DFT results

- dissociation of adsorbed Ir(CH2CHCH2)(CO)3 to adsorbed Ir(CH2CHCH2)(CO)2 and CO on the Ir(211) surface with CH2CHCH2 preadsorbed at a coverage of 2.2 nm⁻², slab cell with a surface area of 1.82 nm²: harmonic transition-state theory on rev-vdW-DF2 (remark: this method missed its lab check on clean surfaces' barriers; may be too fast, as any rise to the separated fragments isn't counted) log10 of the reactive sticking coefficient at 300 °C, neglecting site blocking by the layer 0.0
- the reaction MoOCl3* → MoCl3* + O* on Mo(110) precovered with 3.6 C2H5 per nm², 1.12 nm² cell: harmonic transition-state theory on RPBE//rev-vdW-DF2 (remark: the layer rearranges into a higher form than its reference, and a lower one may exist; only an estimate, as no saddle converged; may be too fast, as any rise to the separated fragments isn't counted) log10 of the reactive sticking coefficient at 300 °C, neglecting site blocking by the layer 0.0
- Ru(acac)3* → Ru(acac)2* + acac* on CH3-modified Ru(0001) (CH3 coverage 5.0 nm⁻²), 1.59 nm² cell, acac: acetylacetonate: harmonic transition-state theory on RPBE//rev-vdW-DF2 (remark: the barrier may be too high, as the path starts above the reactants' lowest state; a lower path may have been missed; may be too fast, as any rise to the separated fragments isn't counted) log10 of the reactive sticking coefficient at 300 °C, neglecting site blocking by the layer -53.5
- reaction Si2H6* → 2 SiH3* on Rh(211) precovered with 1.7 hfac per nm², 1.78 nm² cell, hfac: hexafluoroacetylacetonate: harmonic transition-state theory on RPBE//rev-vdW-DF2 (remark: the layer has a lower arrangement that the search missed; the layer rearranges into a higher form than its reference, and a lower one may exist; the search may have missed a lower arrangement of the layer; the path may rise further; only an estimate, as no saddle converged) log10 of the reactive sticking coefficient at 300 °C, neglecting site blocking by the layer -13.1